Task: estimate the PBEsol result for Sc2Se3 (C2/m) (remark: without LO-TO splitting).
Answer: highest zone-center phonon frequency 300 cm-1

Task: estimate the PBEsol result for Cu3Te2 (P4mm) (in the Ag3Te2 lattice).
Answer: calculated band gap 0.00 eV

Task: estimate the optPBE-vdW result for TiGaSi (Cmcm).
Answer: formation energy -0.44 eV/atom

Task: estimate the HSE03 result for HfTa3In8 (I4/mmm).
Answer: volume 21.9 Å³/atom

Task: estimate the AM05 result for ZnSb2 (Pna21).
Answer: formation energy 0.01 eV/atom

Task: estimate the r2SCAN result for Zn4Sn3GeN8 (P1) (at 10 GPa) (remark: without LO-TO splitting).
Answer: highest zone-center phonon frequency 756 cm-1

Task: estimate the LDA result for PdAu (R-3m).
Answer: density of states within about 0.4 eV of the Fermi level 0.888 states/eV per atom

Task: estimate the PBEsol result for Hf4Fe (I4/m) (at 6 GPa) (remark: without LO-TO splitting).
Answer: highest zone-center phonon frequency 186 cm-1

Task: estimate the PBEsol result for Nb2Ni (I4/mcm).
Answer: resistivity times mean free path, ρλ (in the basal plane) 8.890 10⁻¹⁶ Ω m², resistivity times mean free path, ρλ (along c) 7.694 10⁻¹⁶ Ω m², Poisson's ratio (Hill average) 0.358, longitudinal speed of sound in a polycrystal 5.767 km/s, transverse speed of sound in a polycrystal 2.714 km/s and elastic Debye temperature 366.8 K

Task: estimate the r2SCAN+SOC result for Y4S (R-3m).
Answer: density of states within about 0.2 eV of the Fermi level 1.233 states/eV per atom

Q: What does r2SCAN give for Ba2Zn2AsSbF2 (P4mm) (ε_[100] = -1%, uniaxial) (remark: without LO-TO splitting)?
A: The highest zone-center phonon frequency is 263 cm-1.

Q: What does HSE06 give for CsAuMgTe2 (Cmme) (-1.5% biaxial strain in the (010) plane)?
A: The lattice constant a is 6.890 Å, the lattice constant b is 15.64 Å, the lattice constant c is 6.739 Å, the density is 5.574 g/cm³, the mean distance to the nearest neighbour is 2.912 Å and the shortest distance from Te to its first shell of neighbours is 2.594 Å.

Q: What does PET-MAD-S 1.6+D3(BJ) (machine-learned potential) give for InAl3N4 (P3m1) (+0.8% biaxial strain in the (0001) plane)?
A: The energy relative to the unstrained cell is 1.766 meV/atom and the mean in-plane stress, positive in tension is 3.021 GPa.

Task: estimate the AM05 result for Ta4NbW5 (P4/mmm).
Answer: calculated band gap 0.00 eV

Task: estimate the PBEsol result for CdSbO2Cl (P21/m).
Answer: volume 17.8 Å³/atom

Task: estimate the r2SCAN+D3(BJ) result for Sn3S2Se4 (P-3m1).
Answer: volume 25.2 Å³/atom

Q: What does r2SCAN give for famatinite-type Cu3SbSe4?
A: The density of states within about 0.4 eV of the Fermi level is 0.333 states/eV per atom.

Q: What does r2SCAN+rVV10 give for Pd4Se3S5 (P3m1) (remark: doubtful: it includes the strain energy of another functional's geometry)?
A: The formation energy is -0.32 eV/atom.

Task: estimate the HSE06 result for Pd2P4S11O (P2).
Answer: calculated band gap 2.09 eV

Task: estimate the PBEsol result for CuSiAsS (R3m).
Answer: lowest optical phonon at the zone centre (negative if imaginary) 70.96 cm⁻¹ and lattice thermal conductivity across the c axis at 300 K 19.21 W/(m K)

Task: estimate the PET-MAD-S 1.6 (machine-learned potential) result for CaSnZnSb2 (Cmc21) (remark: doubtful: it relaxed to a cell whose proportions differ from the given one's by over 8%; without LO-TO splitting).
Answer: highest zone-center phonon frequency 162 cm-1

Q: What does EAM (force field) give for ZrTiAg (I4mm) (ε_[100] = +1%, uniaxial)?
A: The lowest optical phonon at the zone centre (negative if imaginary) is 113.2 cm⁻¹.

Task: estimate the r2SCAN result for LiScCu4 (F-43m) (remark: without LO-TO splitting).
Answer: highest zone-center phonon frequency 339 cm-1

Task: estimate the r2SCAN result for LaMnNbO6 (P312).
Answer: volume 13.1 Å³/atom